Simulation summary

tetragonal BrLaO (space group P4/nmm, tetragonal)
functional: PBEsol
lattice constant a: 4.111 Å
lattice constant c: 7.357 Å
density: 6.273 g/cm³
mean distance to the nearest neighbour: 2.672 Å
expt.: a = 4.159 Å (PbFCl type), density = 6.11 g/cm³ (PbFCl type, X-ray density from lattice constants, X-ray diffraction)

orthorhombic Cu2NiSc3 (space group Cmmm, orthorhombic), at 4 GPa
functional: r2SCAN
lattice constant a: 4.487 Å
lattice constant b: 13.41 Å
lattice constant c: 3.168 Å
density: 5.584 g/cm³
mean distance to the nearest neighbour: 2.718 Å
shortest distance from Ni to its first shell of neighbours: 2.695 Å

tetragonal Al3Ge3Ni4Ta2 (space group I4/mmm, tetragonal)
functional: r2SCAN
lattice constant a: 4.025 Å
lattice constant c: 19.82 Å
density: 9.261 g/cm³
mean distance to the nearest neighbour: 2.545 Å

orthorhombic ordered In0.4Ga0.6P0.4As0.6 (space group Imm2, orthorhombic), +2% biaxial strain in the (001) plane
functional: HSE06
lattice constant a: 4.139 Å
lattice constant b: 4.159 Å
lattice constant c: 28.45 Å
density: 4.920 g/cm³
mean distance to the nearest neighbour: 2.480 Å
shortest distance from Ga to its first shell of neighbours: 2.432 Å

monoclinic F2LaLu3N2Se2 (space group Cm, monoclinic)
functional: r2SCAN
lattice constant a: 13.26 Å
lattice constant b: 3.805 Å
lattice constant c: 9.553 Å
density: 7.801 g/cm³
mean distance to the nearest neighbour: 2.375 Å
β of the conventional cell: 128.4 °

Ta2CN (space group P3m1)
functional: r2SCAN
lattice constant a: 3.252 Å
lattice constant c: 5.886 Å
density: 11.95 g/cm³
mean distance to the nearest neighbour: 2.036 Å

rhombohedral GeSi13 (space group R3m, rhombohedral)
functional: r2SCAN
lattice constant a: 3.860 Å
lattice constant c: 66.17 Å
density: 2.554 g/cm³
mean distance to the nearest neighbour: 2.359 Å

cubic GeRu (space group Pm-3m, cubic)
functional: r2SCAN
lattice constant a: 3.010 Å
density: 10.57 g/cm³
mean distance to the nearest neighbour: 2.607 Å
mean distance from Ge to its 8 nearest neighbours: 2.607 Å

NaLiCdO2 (space group P3m1), -3% biaxial strain in the (11-20) plane
functional: r2SCAN
lattice constant a: 3.328 Å
lattice constant c: 6.047 Å
density: 4.864 g/cm³
mean distance to the nearest neighbour: 2.104 Å
shortest distance from O to its first shell of neighbours: 1.920 Å
longest distance from O to its first shell of neighbours: 2.381 Å

monoclinic CdGaInSe2Te2 (space group C2, monoclinic), +1.2% uniaxial strain along [001]
functional: r2SCAN
lattice constant a: 8.611 Å
lattice constant b: 11.39 Å
lattice constant c: 6.232 Å
density: 5.331 g/cm³
mean distance to the nearest neighbour: 2.551 Å
shortest distance from In to its first shell of neighbours: 2.627 Å

YZr3N4 (space group Pm-3m)
functional: r2SCAN
lattice constant a: 4.654 Å
density: 6.894 g/cm³
mean distance to the nearest neighbour: 2.327 Å

Ti5MoCo4 (space group P4/mmm), -1.5% biaxial strain in the (110) plane
functional: r2SCAN
lattice constant a: 3.030 Å
lattice constant c: 14.43 Å
density: 7.160 g/cm³
mean distance to the nearest neighbour: 2.539 Å
shortest distance from Co to its first shell of neighbours: 2.498 Å
longest distance from Co to its first shell of neighbours: 3.067 Å

tetragonal PdSb3Zr2 (space group P-4m2, tetragonal)
functional: r2SCAN
lattice constant a: 3.955 Å
lattice constant c: 8.649 Å
density: 8.031 g/cm³
mean distance to the nearest neighbour: 2.914 Å
shortest distance from Zr to its first shell of neighbours: 2.973 Å
longest distance from Zr to its first shell of neighbours: 3.105 Å

orthorhombic ordered Sn0.25Ge0.25Si0.5O2 (space group Cmm2, orthorhombic)
functional: PBEsol
lattice constant a: 6.139 Å
lattice constant b: 6.275 Å
lattice constant c: 5.773 Å
density: 5.607 g/cm³
mean distance to the nearest neighbour: 1.819 Å

TiCo3Al2 (space group P4/mmm)
functional: r2SCAN
lattice constant a: 2.893 Å
lattice constant c: 8.596 Å
density: 6.433 g/cm³
mean distance to the nearest neighbour: 2.487 Å
mean distance from Ti to its 8 nearest neighbours: 2.502 Å

trigonal ordered In0.5Ga0.5Sb (space group P3m1, trigonal)
functional: PBEsol
lattice constant a: 4.451 Å
lattice constant c: 7.358 Å
density: 5.630 g/cm³
mean distance to the nearest neighbour: 2.698 Å

rhombohedral C7Ge5Ti2 (space group R3m, rhombohedral), +2.4% biaxial strain in the (0001) plane
functional: r2SCAN
lattice constant a: 3.338 Å
lattice constant c: 55.58 Å
density: 5.042 g/cm³
mean distance to the nearest neighbour: 2.001 Å
shortest distance from C to its first shell of neighbours: 1.963 Å
longest distance from C to its first shell of neighbours: 2.061 Å

monoclinic GaIn2P3Y6 (space group C2/m, monoclinic)
functional: r2SCAN
lattice constant a: 6.793 Å
lattice constant b: 11.76 Å
lattice constant c: 8.041 Å
density: 4.986 g/cm³
mean distance to the nearest neighbour: 2.873 Å
β of the conventional cell: 106.3 °

tetragonal GaLiS2 (space group I-42d, tetragonal)
functional: HSE06
lattice constant a: 5.574 Å
lattice constant c: 10.32 Å
density: 2.917 g/cm³
mean distance to the nearest neighbour: 2.322 Å
mean distance from S to its 4 nearest neighbours: 2.357 Å
expt.: GaLiS2 (Pna21): density = 2.94 g/cm³ (calculated X-ray density)

monoclinic C3GeSi5Sn3 (space group Cm, monoclinic), -1.5% biaxial strain in the (001) plane
functional: r2SCAN
lattice constant a: 6.331 Å
lattice constant b: 10.96 Å
lattice constant c: 6.511 Å
density: 4.700 g/cm³
mean distance to the nearest neighbour: 2.089 Å
shortest distance from C to its first shell of neighbours: 1.892 Å

monoclinic AgAuO4Sr2 (space group C2/m, monoclinic), -0.5% biaxial strain in the (100) plane
functional: HSE06
lattice constant a: 7.077 Å
lattice constant b: 9.803 Å
lattice constant c: 3.591 Å
density: 7.253 g/cm³
mean distance to the nearest neighbour: 2.145 Å
shortest distance from Sr to its first shell of neighbours: 2.543 Å

cubic Cu4PdSb (space group F-43m, cubic), at 4 GPa
functional: r2SCAN
lattice constant a: 6.854 Å
density: 9.949 g/cm³
mean distance to the nearest neighbour: 2.556 Å
shortest distance from Cu to its first shell of neighbours: 2.414 Å
longest distance from Cu to its first shell of neighbours: 2.433 Å
change in volume: -2.668 %

SrBiBO4 (space group C2/m)
functional: r2SCAN
remark: doubtful: two programs disagree under PBEsol
lattice constant a: 12.81 Å

trigonal LaMgNi2P2 (space group P-3m1, trigonal), -1.5% biaxial strain in the (11-20) plane
functional: r2SCAN
lattice constant a: 3.939 Å
lattice constant c: 6.922 Å
density: 6.039 g/cm³
mean distance to the nearest neighbour: 2.448 Å
shortest distance from La to its first shell of neighbours: 3.004 Å
longest distance from La to its first shell of neighbours: 3.461 Å

cubic O8Sr6Zr (space group Fm-3m, cubic), at 4 GPa
functional: r2SCAN
lattice constant a: 10.03 Å
density: 4.903 g/cm³
mean distance to the nearest neighbour: 2.332 Å
shortest distance from O to its first shell of neighbours: 2.131 Å
longest distance from O to its first shell of neighbours: 2.508 Å
change in volume: -3.860 %

monoclinic LaO8ScTa2 (space group C2, monoclinic), -2% biaxial strain in the (100) plane
functional: r2SCAN
lattice constant a: 6.968 Å
lattice constant b: 10.79 Å
lattice constant c: 4.935 Å
density: 7.691 g/cm³
mean distance to the nearest neighbour: 1.961 Å
shortest distance from Sc to its first shell of neighbours: 2.130 Å

hexagonal PdSbSr (space group P-6m2, hexagonal)
functional: r2SCAN
lattice constant a: 4.564 Å
lattice constant c: 4.506 Å
density: 6.451 g/cm³
mean distance to the nearest neighbour: 2.912 Å
shortest distance from Sb to its first shell of neighbours: 2.635 Å
longest distance from Sb to its first shell of neighbours: 2.635 Å

rhombohedral HfO3Sr (space group R-3c, rhombohedral)
functional: HSE06
lattice constant a: 5.797 Å
lattice constant c: 14.12 Å
density: 7.614 g/cm³
mean distance to the nearest neighbour: 2.169 Å
expt.: HfO3Sr (orthorhombic perovskite, Pnma): density = 7.6 g/cm³

alpha-quartz SiO2 (space group P3221), +0.5% uniaxial strain along [0001]
functional: r2SCAN
lattice constant a: 4.918 Å
lattice constant c: 5.444 Å
density: 2.625 g/cm³
mean distance to the nearest neighbour: 1.612 Å
shortest distance from Si to its first shell of neighbours: 1.612 Å
longest distance from Si to its first shell of neighbours: 1.616 Å
expt.: unstrained SiO2 (low quartz (α quartz), P3121): a = 4.913, c = 5.405 Å; unstrained SiO2 (α-quartz (low quartz), P3121): density = 2.65 g/cm³

tetragonal GePd5Sn (space group P4/mmm, tetragonal)
functional: r2SCAN
lattice constant a: 4.016 Å
lattice constant c: 6.987 Å
density: 10.66 g/cm³
mean distance to the nearest neighbour: 2.596 Å

monoclinic N3WY (space group Pm, monoclinic), -1.2% biaxial strain in the (001) plane
functional: r2SCAN
lattice constant a: 4.002 Å
lattice constant b: 3.579 Å
lattice constant c: 5.612 Å
density: 6.940 g/cm³
mean distance to the nearest neighbour: 1.948 Å
shortest distance from Y to its first shell of neighbours: 2.260 Å

tetragonal IrPt10Rh (space group I4/mmm, tetragonal)
functional: r2SCAN
lattice constant a: 3.917 Å
lattice constant c: 23.57 Å
density: 20.63 g/cm³
mean distance to the nearest neighbour: 2.745 Å
shortest distance from Rh to its first shell of neighbours: 2.720 Å
longest distance from Rh to its first shell of neighbours: 2.770 Å